A 2D sheet of monoclinic PdP₂S₆ in C2, No. 5 (3 layers) was studied in LDA, where its mean electron mass equals 0.58 m_e.

Within r²SCAN, P(Te) in orthorhombic Sc₅Si₂Te in Fmmm, No. 69 (1 in 4) is found to have a lattice constant a of 10.07 Å, a lattice constant b of 10.06 Å, a lattice constant c of 12.82 Å, a mean distance from the doped site to its 10 nearest neighbours of 2.963 Å and a change in volume per atom of -2.114 %.

Neutral Se(S) in triclinic AlPSSe₃ in P1, No. 1 (36-atom cell, from the pure elements) was studied in vdW-DF-cx (remark: doubtful: it includes the strain energy of another functional's geometry), where its defect formation energy equals 0.44 eV.

The (110) facet of cubic V₂MoCr in Fm-3m, No. 225 (8.4 Å film) was studied in HSE06, where its density of states within about 0.2 eV of the Fermi level equals 0.761 states/eV per atom.

The (11-20) facet of rhombohedral Ba₂AuCu in R3m, No. 160 (4.5 Å film) was studied in HSE06, where its density of states within about 0.2 eV of the Fermi level equals 0.404 states/eV per atom.

Mg3ZnMo4O16 in C2 was studied in PET-OMAD-S (machine-learned potential), where its volume equals 10.9 Å³/atom.

Within r2SCAN+D3(BJ), a 2D sheet of rhombohedral Bi₂PoSe₂ in R3m, No. 160 (1 layer) is found to have a mean distance to the nearest neighbour of 3.000 Å, a height between the outermost atoms of 7.162 Å and a lattice constant a of 4.239 Å.

Se substituting for S in Sc4SbS2 in P21/m (1 in 8) was studied in HSE06 (remark: doubtful: it includes the strain energy of another functional's geometry), where its substitution energy equals 0.75 eV.

Within vdW-DF3-opt2, triclinic Hf₃Sn₂Se₅Te₅ in P1, No. 1 is found to have a density of states within about 0.4 eV of the Fermi level of 0.252 states/eV per atom.

Ta(Cr) (site 3 of 3) in trigonal Ba₅Cr₅O₁₄ in P-3m1, No. 164 (1 in 5) was studied in PBEsol (remark: not the ground state), where its substitution energy equals -2.15 eV.

Within r²SCAN, Cr(Mn) in quadruple perovskite EuCu₃Mn₄O₁₂ (1 in 8) (remark: not the ground state) is found to have a density of states within about 0.4 eV of the Fermi level of 0.388 states/eV per atom, a spin polarisation near the Fermi level of 72.45 %, a net spin moment of the cell of 42.98 μB and a largest spin moment on one atom of 6.044 μB.

The (100) surface of CaNiAsN in P4/nmm (5.5 Å film) was studied in HSE06, where its computed band gap equals 0.00 eV.